Simulation summary

LC-ωPBE-D3(BJ)/SMD//B3LYP-D4 run on the aqueous cleavage of the Si-N bond of Si(NH2)2(OH)-NHSiH3 (a cluster model of silicon nitride) by water, 6 further explicit waters, in pure water, associative path (remark: this method missed its lab check) finished: G(reactant complex) − G(separated reactants) at 25 °C = 10.1 kJ mol⁻¹, G(first intermediate, adduct) − G(separated reactants) at 25 °C = 45.6 kJ mol⁻¹, ΔG of the second intermediate vs. separated reactants (adduct, 25 °C) = 41.5 kJ mol⁻¹, free energy of adduct intermediate IM3 with respect to the isolated reactants at 25 °C = -10.3 kJ mol⁻¹, ΔG(TS4) vs. separated reactants (H transfer, 25 °C) = 18.5 kJ mol⁻¹, G_rel of the 4th intermediate (adduct, 25 °C, separated reactants as reference) = 14.2 kJ mol⁻¹
LC-ωPBE-D3(BJ)/SMD//B3LYP-D4 run on Sc–N bond cleavage in ScCl2(H2O)-NHSc(OH)2(H2O) (a cluster model of ScN) by F⁻ in aqueous solution, 3 additional explicit water molecules, 1 M etchant, pathway in which the metal first binds the incoming group (remark: this method missed its lab check; includes the metal's uptake of water; the metal may hold too few waters; forms with a further bridge, which can be much lower, were left out) finished: G(reactant complex) − G(separated reactants) at 25 °C = -74.8 kJ mol⁻¹, relative Gibbs energy of TS1 (Sc-F formation, 25 °C, separated reactants taken as zero) = -47.3 kJ mol⁻¹, Gibbs free energy of the intermediate (bond intact, new non-water ligand on the metal) relative to the separated reactants at 25 °C = -103.9 kJ mol⁻¹, relative Gibbs energy of TS2 (Sc-N cleavage and H transfer, 25 °C, separated reactants = 0) = -44.8 kJ mol⁻¹, ΔG of the product complex vs. separated reactants (25 °C) = -159.7 kJ mol⁻¹
ωB97M-V/C-PCM//B3LYP-D4 run on NH3-assisted aqueous-phase reaction GeH(GeH3)2-GeH3 + H2O (Ge–Ge cleavage, Ge cluster model), with 3 extra water molecules treated explicitly, 1 mol L⁻¹ etchant, direct pathway involving no adduct (remark: this method missed its lab check) finished: G(reactant complex) − G(separated reactants) at 25 °C = 46.8 kJ mol⁻¹, free energy at 25 °C of the bond-cleaved intermediate with a new group on the centre, relative to the isolated reactants = 128.2 kJ mol⁻¹, G(TS2) − G(separated reactants) for H transfer at 25 °C = 150.0 kJ mol⁻¹, ΔG of the product complex vs. separated reactants (25 °C) = 60.3 kJ mol⁻¹
LC-ωPBE-D3(BJ)/SMD//B3LYP-D4 run on the aqueous cleavage of the Si-O bond of SiF3-OAl(OH)2(H2O) (a cluster model of a silicate of Al) by OH⁻, 3 further explicit waters, etchant at 1 mol/L, associative path (remark: this method missed its lab check; includes the metal's uptake of water; the metal may hold too few waters; forms with a further bridge, which can be much lower, were left out) finished: G(reactant complex) − G(separated reactants) at 25 °C = -67.7 kJ mol⁻¹, relative Gibbs energy of TS1 (Si-O formation, 25 °C, separated reactants taken as zero) = -52.1 kJ mol⁻¹, G(first intermediate, adduct) − G(separated reactants) at 25 °C = -61.3 kJ mol⁻¹, TS2 free energy vs. free reactants (2 H transfers, 25 °C) = -49.6 kJ mol⁻¹, ΔG of the second intermediate vs. separated reactants (adduct, 25 °C) = -69.2 kJ mol⁻¹, ΔG‡ for H transfer via TS3 measured from the separated reactants at 25 °C = -61.2 kJ mol⁻¹
LC-ωPBE-D3(BJ)/SMD//B3LYP-D4 run on the aqueous cleavage of the Si-H bond of Si(SiH3)2(OH)-H (a cluster model of silicon) by OH⁻ with N(CH3)4⁺, 3 further explicit waters, etchant at 1 mol/L, its parts already together, associative path (remark: this method missed its lab check) finished: G(reactant complex) − G(separated reactants) at 25 °C = -16.6 kJ mol⁻¹, activation free energy ΔG‡ from the isolated reactants to TS1 at 25 °C (H transfer with formation of the Si-O bond) = 29.8 kJ mol⁻¹, G(first intermediate, adduct) − G(separated reactants) at 25 °C = 8.0 kJ mol⁻¹, ΔG(separated reactants → Int2) at 25 °C, with the bond cleaved and a new substituent on the central atom = 22.0 kJ mol⁻¹, ΔG of the product complex vs. separated reactants (25 °C) = -89.5 kJ mol⁻¹
PBE0-D3(BJ)/SMD//B3LYP-D4 run on Si–N bond-breaking reaction of Si(OH)F2-NHSiH3 (a cluster representing silicon nitride) with F⁻ and NH4⁺ in water, associative route in 1 M pre-associated etchant with 3 extra explicit solvent waters (remark: this method missed its lab check) finished: G(reactant complex) − G(separated reactants) at 25 °C = 9.7 kJ mol⁻¹, relative Gibbs energy of TS1 (Si-F formation, 25 °C, separated reactants taken as zero) = 25.3 kJ mol⁻¹, G(first intermediate, adduct) − G(separated reactants) at 25 °C = -11.0 kJ mol⁻¹, TS2 free energy vs. free reactants (2 H transfers, 25 °C) = 28.0 kJ mol⁻¹, ΔG of the second intermediate vs. separated reactants (adduct, 25 °C) = 12.9 kJ mol⁻¹, free energy of adduct intermediate IM3 with respect to the isolated reactants at 25 °C = 18.3 kJ mol⁻¹
ωB97M-V/C-PCM//B3LYP-D4 run on water-induced Si–Ge bond scission in aqueous Si(GeH3)(OH)F-GeH3 (a molecular model of SiGe), extra explicit H2O: 3, medium: pure water, mechanism: associative (remark: this method missed its lab check) finished: G(reactant complex) − G(separated reactants) at 25 °C = 17.9 kJ mol⁻¹, Gibbs activation energy ΔG‡ of TS1 measured from the separate reactants (2 H transfers with formation of the Si-O bond, 25 °C) = 66.3 kJ mol⁻¹, G(first intermediate, adduct) − G(separated reactants) at 25 °C = 65.0 kJ mol⁻¹, Gibbs free energy of TS2 (Si–Ge bond cleavage) relative to the separated reactants at 25 °C = 78.4 kJ mol⁻¹, ΔG(separated reactants → Int2) at 25 °C, with the bond cleaved and a new substituent on the central atom = 52.2 kJ mol⁻¹, relative free energy of TS3 (2 H transfers, 25 °C, isolated reactants = 0) = 53.2 kJ mol⁻¹
LC-ωPBE-D3(BJ)/SMD//B3LYP-D4 run on the aqueous cleavage of the Ge-Ge bond of GeH2(GeH3)-GeH3 (a cluster model of germanium) by F⁻, 2 further explicit waters, etchant at 1 mol/L, direct path with no adduct (remark: this method missed its lab check) finished: G(reactant complex) − G(separated reactants) at 25 °C = 33.6 kJ mol⁻¹, relative Gibbs free energy of INT1 vs. separated reactants (bond cleaved, new group bound to the central atom, 25 °C) = 147.7 kJ mol⁻¹, ΔG(separated reactants → Int2) at 25 °C, with the bond cleaved and a new substituent on the central atom = 142.4 kJ mol⁻¹, ΔG‡ for H transfer via TS3 measured from the separated reactants at 25 °C = 155.8 kJ mol⁻¹, ΔG of the product complex vs. separated reactants (25 °C) = 62.6 kJ mol⁻¹
ωB97M-V/C-PCM//B3LYP-D4 run on HF-induced cleavage of the Sn-O bond in the Sn(OH)3-OIn(OH)2(H2O) cluster model of an In, Ga, Zn or Sn oxide (e.g. IGZO or ITO), in aqueous solution, 3 additional explicit water molecules, 1 M etchant, pathway in which the metal first binds the incoming group (remark: this method missed its lab check; includes the metal's uptake of water; the metal may hold too few waters; forms with a further bridge, which can be much lower, were left out) finished: G(reactant complex) − G(separated reactants) at 25 °C = -102.8 kJ mol⁻¹, relative Gibbs energy of TS1 (Sn-F formation, 25 °C, separated reactants taken as zero) = -78.3 kJ mol⁻¹, Gibbs free energy of TS2 (Sn–O bond cleavage) relative to the separated reactants at 25 °C = -98.9 kJ mol⁻¹, ΔG of the product complex vs. separated reactants (25 °C) = -104.7 kJ mol⁻¹
PBE0-D3(BJ)/SMD//B3LYP-D4 run on HF2⁻ attack on a GaCl2(H2O)-NHGa(OH)2(H2O) cluster representing GaN with Ga–N bond rupture in aqueous medium, 3 additional explicit water molecules, 1 M etchant, pathway in which the metal first binds the incoming group (remark: this method missed its lab check; includes the metal's uptake of water; the metal may hold too few waters; forms with a further bridge, which can be much lower, were left out) finished: G(reactant complex) − G(separated reactants) at 25 °C = -8.0 kJ mol⁻¹, relative Gibbs energy of TS1 (Ga-F formation, 25 °C, separated reactants taken as zero) = 20.4 kJ mol⁻¹, ΔG of the first intermediate (bond unbroken, new non-aqua ligand on the metal) vs. separated reactants at 25 °C = -5.9 kJ mol⁻¹, Gibbs free energy of TS2 (Ga–F bond formation and 2 H transfers) relative to the separated reactants at 25 °C = 7.3 kJ mol⁻¹, Gibbs free energy of the second intermediate (bond intact, new non-water ligand on the metal) relative to the separated reactants at 25 °C = -14.9 kJ mol⁻¹, ΔG(separated reactants → Ga-N cleavage TS3) at 25 °C = 37.7 kJ mol⁻¹
ωB97M-V/SMD//B3LYP-D4 run on the aqueous cleavage of the Si-N bond of Si(NHSiH3)2(NH2)-NH2 (a cluster model of silicon nitride) by HF2⁻ with NH4⁺, 3 further explicit waters, etchant at 1 mol/L, its parts already together, associative path (remark: this method missed its lab check) finished: G(reactant complex) − G(separated reactants) at 25 °C = 15.6 kJ mol⁻¹, relative Gibbs energy of TS1 (Si-F formation, 25 °C, separated reactants taken as zero) = 22.8 kJ mol⁻¹, free energy ΔG of the reaction intermediate referenced to infinitely separated reactants (adduct, 25 °C) = -33.9 kJ mol⁻¹, Gibbs free energy of TS2 (Si–N bond cleavage) relative to the separated reactants at 25 °C = -13.0 kJ mol⁻¹, ΔG of the product complex vs. separated reactants (25 °C) = -74.5 kJ mol⁻¹
LC-ωPBE-D3(BJ)/SMD//B3LYP-D4 run on breaking of the Zn-Te bond in a cluster model of ZnTe, Zn(OH)(H2O)2-TeH, on reaction with H3PO4 in the aqueous phase, 3 additional explicit water molecules, 1 M etchant, pathway in which the metal first binds the incoming group (remark: this method missed its lab check; includes the metal's uptake of water; the metal may hold too few waters) finished: G(reactant complex) − G(separated reactants) at 25 °C = -39.3 kJ mol⁻¹, relative Gibbs energy of TS1 (Zn-O formation, 25 °C, separated reactants taken as zero) = -14.2 kJ mol⁻¹, Gibbs free energy of the intermediate (bond intact, new non-water ligand on the metal) relative to the separated reactants at 25 °C = -55.9 kJ mol⁻¹, Gibbs free energy of TS2 (Zn–Te bond cleavage) relative to the separated reactants at 25 °C = -10.9 kJ mol⁻¹, ΔG of the product complex vs. separated reactants (25 °C) = -18.3 kJ mol⁻¹
PBE0-D3(BJ)/SMD//B3LYP-D4 run on aqueous cleavage of the Si-H bond of Si-H on the dimer of a nine-atom cage cut from Si(100) and capped with H (a cluster model of silicon) by acid hydrolysis with H3O⁺, with 3 extra water molecules treated explicitly, 1 mol L⁻¹ etchant, direct pathway involving no adduct (remark: this method missed its lab check; probably too high, as the hydronium must stay beside the bond) finished: G(reactant complex) − G(separated reactants) at 25 °C = 32.5 kJ mol⁻¹, relative Gibbs free energy of the TS for Si–O formation, Si–H cleavage and H transfer at 25 °C (separated reactants = 0) = 163.2 kJ mol⁻¹, ΔG of the product complex vs. separated reactants (25 °C) = 2.3 kJ mol⁻¹